{"compound": "system of one H2S molecule and an unsupported graphene layer with a benzene-like C6 unit cut out and each of the 6 rim atoms functionalized with one H", "system": "at the top of the permeation barrier", "method": "r2SCAN+rVV10", "highest harmonic wavenumber of the guest with the sheet frozen [cm-1]": 2671, "wavenumber of the guest's 2nd highest vibration in the harmonic approximation (sheet immobilised) [cm-1]": 2652, "3rd highest harmonic wavenumber of the guest with the sheet frozen [cm-1]": 1162, "4th highest harmonic wavenumber of the guest species (membrane atoms fixed) [cm-1]": 560, "5th highest harmonic wavenumber of the guest species (membrane atoms fixed) [cm-1]": 522, "6th highest harmonic wavenumber of the guest species (membrane atoms fixed) [cm-1]": 351}
{"compound": "individual Se atom on a suspended, defect-free hexagonal bilayer SiO2 membrane", "system": "at the top of the permeation barrier", "method": "r2SCAN+rVV10", "remark": "within the noise", "harmonic wavenumber of the guest with the sheet held still (3rd highest mode, negative if imaginary) [cm-1]": -44}
{"compound": "H2O/porous h-BN (one molecule, free-standing monolayer, one six-atom ring removed, one H on each of the 6 pore-edge atoms)", "system": "at the top of the permeation barrier", "method": "r2SCAN+rVV10", "7th highest harmonic wavenumber of the guest species (membrane atoms fixed) [cm-1]": 276, "8th highest harmonic wavenumber of the guest species (membrane atoms fixed) [cm-1]": 248}
{"compound": "individual N atom on a suspended single-layer h-BN membrane with an isolated boron monovacancy", "system": "as landed", "method": "r2SCAN+rVV10", "highest harmonic wavenumber of the guest with the sheet frozen [cm-1]": 828, "wavenumber of the guest's 2nd highest vibration in the harmonic approximation (sheet immobilised) [cm-1]": 827, "3rd highest harmonic wavenumber of the guest with the sheet frozen [cm-1]": 604}
{"compound": "O/1H-MoS2 (one O atom, pristine free-standing monolayer)", "system": "at the top of the permeation barrier", "method": "r2SCAN+rVV10", "remark": "bonds of the sheet break open", "highest harmonic wavenumber of the guest with the sheet frozen [cm-1]": 726, "wavenumber of the guest's 2nd highest vibration in the harmonic approximation (sheet immobilised) [cm-1]": 479, "harmonic wavenumber of the guest with the sheet held still (3rd highest mode, negative if imaginary) [cm-1]": -249}
{"compound": "one Ar atom on free-standing pristine monolayer h-BN", "system": "at the transition state for passing through", "method": "r2SCAN+rVV10", "remark": "bonds of the sheet break open", "highest harmonic wavenumber of the guest with the sheet frozen [cm-1]": 389, "wavenumber of the guest's 2nd highest vibration in the harmonic approximation (sheet immobilised) [cm-1]": 260, "frozen-sheet imaginary wave number ν̃‡ along the reaction coordinate [cm-1]": 105}
{"compound": "one F atom on free-standing monolayer h-BN with a four-atom hole (one N and its three neighbours) whose 6 rim atoms are replaced by O", "system": "at the top of the permeation barrier", "method": "r2SCAN+rVV10", "highest harmonic wavenumber of the guest with the sheet frozen [cm-1]": 204, "wavenumber of the guest's 2nd highest vibration in the harmonic approximation (sheet immobilised) [cm-1]": 142}
{"compound": "one helium atom on suspended monolayer 1H-MoS2 with a single top-side sulfur vacancy", "system": "at the top of the permeation barrier", "method": "r2SCAN+rVV10", "highest harmonic wavenumber of the guest with the sheet frozen [cm-1]": 878, "wavenumber of the guest's 2nd highest vibration in the harmonic approximation (sheet immobilised) [cm-1]": 809, "frozen-sheet imaginary wave number ν̃‡ along the reaction coordinate [cm-1]": 251}